aqueous [Ga(CH3N5)2(OH)2(H2O)2]⁺, octahedral, singlet, ligand bound by 2 ring N, protonated at ring N ×2; ligand, in any protonation state: 5-aminotetrazolate | ωB97M-V/SMD//B3LYP-D4 with no outer waters | Ga–N(ring) Wiberg bond index 0.41 | Ga–OH Wiberg bond index 0.59 | Wiberg index of the gallium–water bond 0.29
the aqueous conversion of [Co(HO2)(O2)(H2O)4] (octahedral, quintet, ligand bound by 2 O, protonated at O) to [Co(HO2)(O2)(H2O)3] (trigonal bipyramidal, quintet, ligand bound by 2 O, protonated at O), balanced by liquid water; ligand, in any protonation state: peroxide | PBE0-D3(BJ)/SMD//B3LYP-D4 with no outer waters (remark: not checked against measurements; a ligand is largely a radical, so the oxidation state is only formal) | standard Gibbs energy change (ΔG°, 25 °C) 7.7 kJ mol⁻¹
a-Ta3N5, reaction Ta-N + H2O → Ta-OH + H-N of one molecule with one Ta-N bond, at one representative 2.09 Å Ta–N bond, attacked Ta coordinated by 5 N, leaving N by 4 Ta at 97°, 99° and 148° to that bond | transition-state theory on r2SCAN+rVV10 (remark: not checked against measurements; a learned potential made the glass; other bonds change too; the search is unsure in glasses with a metal; the attacked bond doesn't fully break; no tunnelling or back reaction) | log₁₀ of the elementary-step rate constant in s⁻¹ once the molecule has reached the bond, at 400 °C 7.6 | reaction rate per bond at 400 °C in equilibrium with a gas reservoir at 1 bar (log10 of the value in s⁻¹) 2.9 | log₁₀ of the elementary-step rate constant in s⁻¹ once the molecule has reached the bond, at 900 °C 10.0 | reaction rate per bond at 900 °C in equilibrium with a gas reservoir at 1 bar (log10 of the value in s⁻¹) 3.7
the reaction Ru(acac)(CO)* → Ru(CO)* + acac* on Ru/Si-terminated CsCl-type RuSi(110), acac: acetylacetonate | harmonic transition-state theory on optB88-vdW//rev-vdW-DF2 (remark: the same calculation in rev-vdW-DF2 missed its lab check on barriers) | log10 k_fwd (s⁻¹) at 200 °C 3.6 | log10 k_fwd (s⁻¹) at 300 °C 5.3 | log10 k_fwd (s⁻¹) at 400 °C 6.6 | log10 k_b (s⁻¹ per site, unit coverages) at 300 °C 13.1
SiHCl3* → SiCl3* + H* on Co/Si-terminated CoSi2(110) | RPBE//rev-vdW-DF2 (remark: it probably has a faster way to split; no saddle was found on the path; the reactant is unbound in this method, so this means little; the top lies below the separated reactants or products) | maximum energy along the proposed reaction path, relative to the adsorbed reactant -0.11 eV
InGaZnO4 in P2/m, W on In's site next to a vacancy of Zn, with its cations ordered, in its lowest form at each charge | r2SCAN (remark: the supercell may bias an open shell's anisotropy; not checked against measurements) | lowest eigenvalue of the elastic dipole tensor in charge state 0 (positive for lattice expansion) -6.6 eV | middle principal value of the elastic dipole tensor P_ij at q = 0 (positive = expands the crystal) -5.7 eV | largest eigenvalue of the defect force-dipole tensor at charge 0 (positive when the defect expands the lattice) -0.6 eV
cubic Y2O3 in Ia-3, Al on Y's site, in its lowest form at each charge | DD-r2SCAN (remark: the supercell may bias an open shell's anisotropy; not checked against measurements) | biaxial strain coefficient of the defect formation energy ((001) plane, tensile positive), lowest value over all orientations, charge state +1, Fermi energy at the valence-band edge 90 meV/% | maximum dE_f/dε over defect orientations for biaxial tensile strain in the (001) plane, q = +1, E_F at the VBM 136 meV/% | minimum ∂E_form/∂ε over orientations, uniaxial tension along [110] with lateral relaxation, charge state +1, Fermi level at E_v 21 meV/% | max ∂E_form/∂ε for [110] uniaxial stress, tension positive, maximum taken over orientations, charge state q = +1, ε_F = VBM 67 meV/%
anatase-structured TiO2, (001) thin film, -1% in-plane biaxial strain, I41/amd, ideal anatase setting with a ≤ b, single domain, clamped cell, 0 K | PBEsol (remark: the same calculation in r2SCAN+rVV10 missed its lab check) | orientationally averaged static dielectric constant 43.6 | zero-frequency dielectric constant for E ⊥ film plane 29.6 | static κ along the a axis 50.7 | static dielectric constant along b 50.7 | static k value in the c direction 29.6
w-AlN:La with La at 25% of cation sites, located in every other (0001) cation plane, Al36La12N48 supercell, zero stress | PBEsol | low-frequency dielectric constant for E ⊥ c, clamped cell 14.30 | static dielectric constant along c at fixed strain 13.46
bare TiN(100) versus amorphous SiO2 with 4.1 OH per nm², initial uptake of bis(cyclopentadienyl)ruthenium after the inhibitor (dimethylamino)trimethylsilane (100 Pa; a layer with a one-molecule gap in each cell wherever it stays), P_prec = 10 Pa | transition-state theory on rev-vdW-DF2//r2SCAN+rVV10 (no better than guessing on published processes) (remark: this method missed its lab check on sticking probabilities; first steps on ideal surfaces, not a film's selectivity; one patch of a glass that a learned potential made; the limits are for a further step that takes 1 s or no time; the slab has a lower form; this approach missed its lab check on selectivity; uptake on SiO2 may be too high; uptake on TiN(100) may be too high) | lower limit of log10 of the uptake rate on TiN(100) over that on SiO2 at 150 °C 12.1 | lower limit of log10 of the uptake rate on TiN(100) over that on SiO2 at 250 °C 9.9 | upper limit of log10 of the uptake rate on TiN(100) over that on SiO2 at 150 °C 17.1 | upper limit of log10 of the uptake rate on TiN(100) over that on SiO2 at 250 °C 14.0
hydroxylated monoclinic HfO2(-111), with 2.3 terminal OH and 2.3 bridging OH per nm², surface Hf atom (bonded to 6 O and H, and to C of the adsorbate; 1.5 Å below the adsorbate-free surface's top heavy atom; one of 2 alike) beside intact adsorbed AlMe3, coverage 0.76 per nm² | HSE06 ΔSCF on r2SCAN+rVV10 geometries (remark: its lab check passed, but had no case like this; its calibration, in a metal, may not carry over; less sure for a transition metal in a compound) | Hf 4f7/2 core-level binding energy (CLBE, from the surface's pre-adsorption vacuum level, aligned to one measured peak) 21.34 eV
amorphous In-Ga-Zn-O (In:Ga:Zn = 1:3:2), Ga atom (bonded to 4 O at 1.82 to 1.94 Å), quenched structure 1, no defects | r2SCAN (remark: such values missed their lab check; a learned potential made the glass) | nuclear quadrupole coupling constant C_Q of ⁷¹Ga -19.9 MHz | quadrupolar asymmetry parameter η_Q 0.42
NH2/m-ZrO2(-111) (clean surface), molecularly adsorbed at 0.75 per nm² | r2SCAN+rVV10 | q_ads (Bader, net) -0.04 e | VL shift upon adsorption -0.39 eV | absolute net spin population of the adsorbate from Hirshfeld analysis 0.81 μB
substitutional nitrogen impurity (N_O) in amorphous In-Ga-Zn-O of composition In:Ga:Zn = 2:1:2, on the oxygen site formerly bound to gallium at 1.94 Å, zinc at 1.98 and 1.99 Å and indium at 2.22 Å | DD-PBE0 (remark: a learned potential made the glass; not checked against measurements, and a related check on crystals missed; one site in one model) | energy change on filling the oxygen vacancy from ½N2 (charge 0 before and -1 after, Fermi level at the conduction band edge, negative if favourable) -0.59 eV | energy change on filling the oxygen vacancy from ½N2 (charge +2 before and -1 after, Fermi level at the conduction band edge, negative if favourable) -1.44 eV
interstitial O at the coincidence interface of NiAl(110) with Si-terminated 3C-SiC(111), one impurity atom per 1.16 nm², near-coincidence match of 10:14 surface cells, in-plane rotation 10.9°, misfit accommodated by straining SiC 1.4% and -0.6% | PBEsol (remark: not checked against measurements; an idealized interface, with no sites tried inside the SiC) | ground-state-site segregation energy from an interstitial site in bulk NiAl (negative if energetically favourable) -3.00 eV
amorphous Ga-Zn oxide (Ga:Zn = 1:1), Zn atom (bonded to 4 O; 2.48 Å from the defect) at an O vacancy (charge 0; the missing O was bonded to 1 Ga and 3 Zn; nearest metals Zn at 1.5 Å, Ga at 1.7 Å, Zn at 1.8 Å, Zn at 2.5 Å and Ga at 3.3 Å) | HSE06 on r2SCAN geometries (remark: such values missed their lab check; a learned potential made the glass) | C_Q (e²qQ/h) of ⁶⁷Zn 28.7 MHz
gas-phase reaction IrCp(chd) + H2 → IrH(chd) + CpH, chd: 1,3-cyclohexadiene | ωB97M-V//PBE0-D3(BJ) (remark: not checked against measurements; the saddle lies below the separated products; oxidative addition wasn't searched) | apparent enthalpy barrier of the single step at 298 K, relative to infinitely separated reactants 159.9 kJ mol⁻¹ | one-step free-energy barrier at T = 298 K and p = 1 bar, measured from the isolated reactants 191 kJ mol⁻¹ | one-step free-energy barrier at T = 500 K and p = 1 bar, measured from the isolated reactants 214 kJ mol⁻¹ | one-step free-energy barrier at T = 700 K and p = 1 bar, measured from the isolated reactants 237 kJ mol⁻¹
a-Si3N4 with 4.3 NH2/nm² and 4.3 NH/nm², reaction N-H* + HfCp(NMe2)3 → N-Hf(C5H5)(NMe2)2* + HNMe2 (HfCp(NMe2)3 = (cyclopentadienyl)tris(dimethylamido)hafnium) at a full inhibitor layer of acetic acid (bound by AcOH + NH2* → C2H3O2* + NH3; 4.3 per nm²), slab cell with a surface area of 1.16 nm² | rev-vdW-DF2//r2SCAN+rVV10 (remark: not checked against measurements; its edge-sharing tetrahedra may be unusually reactive; one patch of a glass that a learned potential made; the slab has a lower form) | overall reaction energy, separated reactants to separated products 0.57 eV
clean Cu(111), surface Cu atom (bonded to H and 9 Cu; level with the adsorbate-free surface's top heavy atom; one of 3 alike) beside adsorbed atomic H, areal coverage of 1.14 per square nanometer | r2SCAN+rVV10 | internuclear distance of the copper-hydrogen bond 1.72 Å | smallest bonded Cu–Cu distance 2.51 Å | d_max(Cu–Cu) 2.55 Å
amorphous In-Ga-Zn-O (In:Ga:Zn = 4:2:3), In atom (bonded to 5 O; 3.18 Å from the defect) at interstitial H (charge -1; as H on metal; nearest metals Zn at 1.7 Å, Zn at 1.8 Å, In at 2.4 Å, In at 3.2 Å and Ga at 3.2 Å) | r2SCAN (remark: not checked against measurements; a learned potential made the glass; usually not the lowest form at this charge; includes a lasting rearrangement of the glass; without the cell's charged background, about 0.2 eV higher per unit of positive charge; with the core hole its sign may differ) | initial-state In 1s core-level shift (CLS) from the mean In binding energy in the defect-free film -0.03 eV | defect-induced initial-state shift in the In 1s binding energy of the same atom -0.22 eV
Na adatom on free-standing 1L 1H-WS2 with one top-face S atom exchanged for O, adsorption geometry, approach from the underside | r2SCAN+rVV10 (remark: the spin state depends on the k-mesh) | Hirshfeld atomic spin moment, Na 0.00 μB | total spin moment of the cell 1 μB
lanthanum-doped wurtzite Al0.75Sc0.25N (8.33% of cation sites), (0001) epitaxial film, -1% biaxial strain, alloy modeled by one Al32Sc12La4N48 SQS | r2SCAN+rVV10 (remark: not checked against measurements) | a 3.259 Å | cell parameter c 5.143 Å
zincblende SiC, gallium dopant on a silicon site, most stable geometry for each charge state | HSE06 (remark: not checked against measurements) | lowest eigenvalue of the elastic dipole tensor in charge state 0 (positive for lattice expansion) 2.2 eV | middle principal value of the elastic dipole tensor P_ij at q = 0 (positive = expands the crystal) 8.8 eV | largest eigenvalue of the defect force-dipole tensor at charge 0 (positive when the defect expands the lattice) 8.8 eV
amorphous In-Ga-Zn-O (In:Ga:Zn = 3:1:1), O atom (bonded to 1 In, 2 Ga and 1 Zn at 1.93 to 2.23 Å), quenched structure 1, no defects | r2SCAN (remark: such values missed their lab check; a learned potential made the glass) | C_Q(¹⁷O) -2.17 MHz | quadrupolar asymmetry parameter η_Q 0.41